Simulation summary

| Formula | Space group | Method | Remark | Result | expt. |
|---|---|---|---|---|---|
| TaB | Cmcm | r2SCAN+SOC | not checked against measurements | EPC constant λ 0.240; transport e-ph coupling strength in the a direction, λtr,a 0.235; transport electron-phonon coupling constant λtr along b 0.240; transport EPC constant λtr (c axis) 0.237; logarithmic mean phonon energy, ω_log 29.6 meV | - |
| HfRh3 | Pm-3m | DFT (PBEsol) | not checked against measurements | EPC constant λ 0.378; electron–phonon transport coupling parameter 0.380; logarithmic mean phonon energy, ω_log 18.3 meV | - |
| Li2AgIn | F-43m | RPBE | not checked against measurements | EPC constant λ 0.442; electron–phonon transport coupling parameter 0.426; logarithmic mean phonon energy, ω_log 10.3 meV | - |
| B20 rhodium silicide | P213 | RPBE | not checked against measurements | EPC constant λ 0.138; electron–phonon transport coupling parameter 0.136; logarithmic mean phonon energy, ω_log 22.0 meV | - |
| fcc copper | - | DFT (PBEsol) | not checked against measurements | EPC constant λ 0.119; electron–phonon transport coupling parameter 0.123; logarithmic mean phonon energy, ω_log 19.0 meV | electron–phonon coupling constant = 0.08 (femtosecond pump-probe reflectivity) |
| Re3N | P-6m2 | DFT (r2SCAN) | not checked against measurements | EPC constant λ 0.495; transport e-ph coupling strength in the a direction, λtr,a 0.533; transport EPC constant λtr (c axis) 0.538; logarithmic mean phonon energy, ω_log 24.1 meV | - |
| YAu2 | I4/mmm | RPBE | not checked against measurements | EPC constant λ 0.224; transport e-ph coupling strength in the a direction, λtr,a 0.245; transport EPC constant λtr (c axis) 0.208; logarithmic mean phonon energy, ω_log 8.91 meV | - |
| LuGe2 | Cmcm | DFT (PBEsol) | not checked against measurements | EPC constant λ 0.499; transport e-ph coupling strength in the a direction, λtr,a 0.555; transport electron-phonon coupling constant λtr along b 0.499; transport EPC constant λtr (c axis) 0.540; logarithmic mean phonon energy, ω_log 13.8 meV | - |
| SrNi2Ge | P63/mmc | RPBE | not checked against measurements | EPC constant λ 0.307; transport e-ph coupling strength in the a direction, λtr,a 0.298; transport EPC constant λtr (c axis) 0.281; logarithmic mean phonon energy, ω_log 13.2 meV | - |
| Li2PdIn | F-43m | DFT (r2SCAN) | not checked against measurements | EPC constant λ 0.395; electron–phonon transport coupling parameter 0.403; logarithmic mean phonon energy, ω_log 11.7 meV | - |
| LiPt7 | Fm-3m | r2SCAN+SOC | not checked against measurements | EPC constant λ 0.470; electron–phonon transport coupling parameter 0.474; logarithmic mean phonon energy, ω_log 12.1 meV | - |
| W2CoB2 | Immm | DFT (r2SCAN) | not checked against measurements | EPC constant λ 0.346; transport e-ph coupling strength in the a direction, λtr,a 0.379; transport electron-phonon coupling constant λtr along b 0.403; transport EPC constant λtr (c axis) 0.394; logarithmic mean phonon energy, ω_log 29.0 meV | - |
| L12 ZrIr3 | Pm-3m | r2SCAN+SOC | not checked against measurements | EPC constant λ 0.343; electron–phonon transport coupling parameter 0.334; logarithmic mean phonon energy, ω_log 16.8 meV | - |
| Ta2Si | I4/mcm | RPBE | not checked against measurements | EPC constant λ 0.386; transport e-ph coupling strength in the a direction, λtr,a 0.405; transport EPC constant λtr (c axis) 0.412; logarithmic mean phonon energy, ω_log 14.6 meV | - |
| NbPd2 | Immm | DFT (r2SCAN) | not checked against measurements | EPC constant λ 0.399; transport e-ph coupling strength in the a direction, λtr,a 0.514; transport electron-phonon coupling constant λtr along b 0.363; transport EPC constant λtr (c axis) 0.378; logarithmic mean phonon energy, ω_log 16.2 meV | - |
| fluorite-type PtAl2 | Fm-3m | r2SCAN+SOC | not checked against measurements | EPC constant λ 0.429; electron–phonon transport coupling parameter 0.415; logarithmic mean phonon energy, ω_log 16.5 meV | - |